First-principles data

c-silicon, As_{Si}–N_{i} complex, charge +1, spin 1/2, about C1 symmetry, nucleus: Si with 1 N at 1.74 Å and 3 Si at 2.29 to 2.63 Å, with the most spin by r²SCAN on HSE06 geometries (remark: this charge is never the stable one) -> net spin on the atom (in its Voronoi cell) 0.410 electrons
β-nickel monoaluminide, cell and coordinates from the r²SCAN meta-GGA by HSE06 -> mean Fermi velocity 10.5 ×10⁵ m/s
gas-phase dissociative electron attachment e⁻ + InCl2(OSiMe3) → InCl(OSiMe3)⁻ + Cl by PBE0-D3(BJ)//ωB97X-D3(BJ) (remark: not checked against measurements) -> thermochemical threshold energy at 0 K 0.57 eV
α-aluminium oxide, Sb_{Al} center, charge state -2, off-center Sb, free-carrier scattering neglected, defect concentration 1×10²⁰ cm⁻³ by r²SCAN + T-matrix and Boltzmann transport (remark: this method missed its lab check on dopants that give free carriers; the change in the bonds probably reaches beyond the atoms calculated) -> mean phonon-defect scattering rate from the mass change alone (2 THz) 1.2 ns⁻¹, mean phonon-defect scattering rate from the mass change alone (3 THz) 11 ns⁻¹, mean phonon-defect scattering rate from the mass change alone (4 THz) 100 ns⁻¹, mean phonon-defect scattering rate from the mass change alone (6 THz) 150 ns⁻¹, mean phonon-defect scattering rate from the mass change alone (8 THz) 78 ns⁻¹, mean phonon-defect scattering rate from the mass change alone (12 THz) 43 ns⁻¹
bare TiN(100), bis(cyclopentadienyl)ruthenium adsorbed on a full inhibitor layer of trimethoxy(propyl)silane (bound by Si(nPr)(OMe)3 → SiC5H13O2* + CH3O*; 1.7 per nm²), less one molecule per cell,, 1.78 nm² cell by r²SCAN+rVV10 -> shortest distance from the molecule's H to the surface's Ti 2.64 Å, height of the precursor's Ru above the undisturbed layer's top heavy atom 0.0 Å, net Bader charge of the adsorbed molecule -0.05 e
ZrCp(NMe2)3 adsorbed on dried amorphous SiO2, with strained, exposed Si and 1.4 free OH per nm², not dissociated, surface concentration 0.69E14 cm-2 by RPBE-D3//r²SCAN+rVV10 (remark: the same calculation in r2SCAN+rVV10 missed its lab check; partly dissociated, with a bond stretched by over 18%; one small patch, and a learned potential made the glass; the surface is metastable, as it has a lower form; at best metastable, as a reacted form is lower in r2SCAN+rVV10) -> adsorption energy (negative if bound) -3.00 eV
bare (110)-oriented molybdenum surface, Si atom (bonded to 3 C and Cl) of intact adsorbed SiMe3Cl, areal coverage of 0.89 per square nanometer by RPBE ΔSCF on r²SCAN+rVV10 geometries (remark: not checked against measurements; at best metastable, as a reacted form is lower) -> core-level Si 2p3/2 binding-energy shift (relative to Si bonded to 3 C and Cl in gaseous SiMe3Cl, after adding the adsorbate-free surface's work function) -0.91 eV
SO2Br2 → SO2Br + Br (gas phase) by B2GP-PLYP-D3(BJ)//ωB97X-D3(BJ) (remark: not checked against measurements) -> bond dissociation energy at 0 K 1.77 eV